Compound; Symmetry; Case; Method; Remark; Result
rhombohedral Mg4Rh3Ir; R-3m; -; PBEsol+DMFT; -; "maximum dynamically screened moment of a d shell in the paramagnetic state 0.063 Bohr magnetons; largest instantaneous d-shell magnetic moment 1.007 Bohr magnetons; effective mass enhancement 1.095"
cubic NiZnAs; F-43m; -; HSE06; -; N(E) within ~0.4 eV of EF 0.332 states/eV per atom
RbYSTe; R3m; -; PBEsol; -; mean atomic volume 30.8 A^3/atom
monoclinic Pd5Ge; C2/m; -; PBEsol; without LO-TO splitting; highest Γ-point phonon frequency 245 1/cm
monoclinic Y2ScPt6Pd3; C2/m; -; PET-MAD-S 1.6 (machine-learned potential); -; mean atomic volume 16.8 A^3/atom
rhombohedral AlSiTe; R-3m; -; r²SCAN+rVV10; -; mean atomic volume 27.2 A^3/atom
tetragonal BeZnTe2; I-42d; -; WC; -; direction-averaged hole mass mh (harmonic mean) 0.249 m_0
Ba6Se3TeS2; C2/m; -; PBEsol; -; lowest Γ-point phonon frequency excluding acoustic modes (imaginary reported as negative) 47.16 1/cm
CsH2As; C2; -; LDA; -; "direction-averaged hole mass mh (harmonic mean) 0.532 m_0; polycrystalline shear modulus in the Voigt-Reuss-Hill approximation 12.18 GPa; VRH Young's modulus 30.13 GPa; polycrystalline Poisson's ratio ν (Hill average) 0.237; vL (polycrystal) 2.875 km s⁻¹"
monoclinic Ba2Ca2SiGeS8; Pm; -; MACE-MPA-0 (machine-learned potential); -; E_f -1.50 eV atom⁻¹
monoclinic Sr3Ca3GeO8; C2/m; -; r²SCAN; -; "unit cell dimension a 9.701 Å; lattice constant b 9.720 Å; lattice constant c 6.812 Å; ρ 4.210 g cm⁻³; avg. NN distance rNN 2.213 Å; β angle of the conventional unit cell 134.2 °"
cubic ordered Ba0.5Ca0.5; Fd-3m; -; WC; doubtful; "N(E) within ~0.2 eV of EF 1.460 states/eV per atom; mean Fermi speed 1.827 10⁵ m/s"
trigonal HfTiPtS6; P3m1; -; rVV10; without LO-TO splitting; highest Γ-point phonon frequency 331 1/cm
tetragonal BeZn3Se4; P-4m2; -; PBEsol; -; calculated energy gap 1.72 eV
orthorhombic Zr4CN3; Pmmm; -; HISS; without LO-TO splitting; highest Γ-point phonon frequency 607 1/cm
hexagonal AlIn2P3; P6322; -; vdW-DF3-opt2; doubtful: the cell and its end members may not have kept one structure; enthalpy of mixing ΔH_mix from the P63/mmc end members AlP and InP 69.19 meV/atom
monoclinic InAl3AsSb3; Cm; +3% (001) biaxial strain, out-of-plane dimension fixed; r²SCAN; -; lowest Γ-point phonon frequency excluding acoustic modes (imaginary reported as negative) 47.23 1/cm
monoclinic Nb3S3SeTe2; Cm; -; PBEsol+DMFT; -; "maximum dynamically screened moment of a d shell in the paramagnetic state 0.242 Bohr magnetons; largest instantaneous d-shell magnetic moment 1.718 Bohr magnetons; effective mass enhancement 1.148"
monoclinic Cd2Sn2As2PSb; C2; -; PET-OMAD-S (machine-learned potential); -; "transverse acoustic velocity vT in polycrystalline form 2.085 km s⁻¹; elastic Debye temperature θD 226.7 K"
ScAuAg2; P4mm; -; r²SCAN; -; E_f -0.39 eV atom⁻¹
CaPdRhGe2; I-4m2; -; LAK; -; N(E) within ~0.2 eV of EF 0.542 states/eV per atom
hexagonal molybdenum monoarsenide; P-6m2; -1% uniaxial strain parallel to [0001]; PBEsol; -; electrical resistivity at 300 K 13.2 μΩ-cm
orthorhombic ordered Si0.5Sn0.5; Imm2; at p = 1 GPa; LC-ωPBE; -; calculated energy gap 4.31 eV
rhombohedral Ba2Rh2Zn; R-3m; -2.4% (0001) biaxial strain; HSE06; -; calculated energy gap 0.00 eV